r2SCAN+rVV10 run on BaSn₂Cl₆ (space group C2/m) finished: DOS effective mass m*_DOS (holes) = 3.7 mₑ, effective valence band density of states (300 K) = 1.8e+20 cm^-3, energy spacing of the two uppermost valence bands = 0.03 eV
r2SCAN+rVV10 run on Hg₂ReBr₈ (space group C2/m) finished: DOS effective mass m*_DOS (holes) = 5.3 mₑ, effective valence band density of states (300 K) = 3e+20 cm^-3, VB1–VB2 splitting in the spin channel of the VBM = 0.23 eV
r2SCAN+rVV10 run on SrC4O4·3H2O (space group P-1) finished: DOS effective mass m*_DOS (holes) = 9.1 mₑ, effective valence band density of states (300 K) = 6.9e+20 cm^-3, energy spacing of the two uppermost valence bands = 0.00 eV
r2SCAN+rVV10 run on DyErCl₆ (space group C2) finished: DOS effective mass m*_DOS (holes) = 3.0 mₑ, effective valence band density of states (300 K) = 1.3e+20 cm^-3, energy spacing of the two uppermost valence bands = 0.19 eV
r2SCAN+rVV10 run on PtTeBr2 (space group P-1) finished: DOS effective mass m*_DOS (holes) = 1.2 mₑ, effective valence band density of states (300 K) = 3.2e+19 cm^-3, energy spacing of the two uppermost valence bands = 0.13 eV
r2SCAN+rVV10 run on ZnHPO4·H2O (space group P-1) finished: DOS effective mass m*_DOS (holes) = 10 mₑ, effective valence band density of states (300 K) = 8.2e+20 cm^-3, energy spacing of the two uppermost valence bands = 0.03 eV
r2SCAN+rVV10 run on NaAs4O6Br (space group Pnma) finished: DOS effective mass m*_DOS (holes) = 2.7 mₑ, effective valence band density of states (300 K) = 1.1e+20 cm^-3, energy spacing of the two uppermost valence bands = 0.00 eV
r2SCAN+rVV10 run on NH₄LiPO₃F (space group P2₁/c) finished: DOS effective mass m*_DOS (holes) = 18 mₑ, effective valence band density of states (300 K) = 2e+21 cm^-3, energy spacing of the two uppermost valence bands = 0.00 eV
r2SCAN+rVV10 run on In2TaBr6 (space group P-1) finished: DOS effective mass m*_DOS (holes) = 4.0 mₑ, effective valence band density of states (300 K) = 2e+20 cm^-3, VB1–VB2 splitting in the spin channel of the VBM = 1.47 eV
r2SCAN+U+rVV10 run on Fe2InBr6Cl2 (space group P1) finished: DOS effective mass m*_DOS (holes) = 6.8 mₑ, effective valence band density of states (300 K) = 4.5e+20 cm^-3, VB1–VB2 splitting in the spin channel of the VBM = 0.52 eV
r2SCAN+rVV10 run on C₆H₄KNO₃ (space group P2₁/c) finished: DOS effective mass m*_DOS (holes) = 17 mₑ, effective valence band density of states (300 K) = 1.8e+21 cm^-3, energy spacing of the two uppermost valence bands = 0.00 eV
r2SCAN+rVV10 run on LaPrI₆ (space group Amm2) finished: DOS effective mass m*_DOS (holes) = 1.1 mₑ, effective valence band density of states (300 K) = 2.9e+19 cm^-3, energy spacing of the two uppermost valence bands = 0.30 eV
r2SCAN+U+rVV10 run on Cr₂MoO₈ (space group Cm) finished: DOS effective mass m*_DOS (holes) = 17 mₑ, effective valence band density of states (300 K) = 1.7e+21 cm^-3, VB1–VB2 splitting in the spin channel of the VBM = 0.03 eV
r2SCAN+rVV10 run on Zn₂(O₂)F₄ (space group Cm) finished: DOS effective mass m*_DOS (holes) = 13 mₑ, effective valence band density of states (300 K) = 1.2e+21 cm^-3, VB1–VB2 splitting in the spin channel of the VBM = 0.14 eV
r2SCAN+rVV10 run on C₁₄H₈AgN₅ (space group C2/c) finished: DOS effective mass m*_DOS (holes) = 8.7 mₑ, effective valence band density of states (300 K) = 6.4e+20 cm^-3, energy spacing of the two uppermost valence bands = 0.00 eV
r2SCAN+rVV10 run on C₁₂H₁₂NaO₁₂Yb (space group C222₁) finished: DOS effective mass m*_DOS (holes) = 5.6 mₑ, effective valence band density of states (300 K) = 3.3e+20 cm^-3, VB1–VB2 splitting in the spin channel of the VBM = 0.25 eV, energy spacing ΔE between the α- and β-spin valence-band tops = 0.00 eV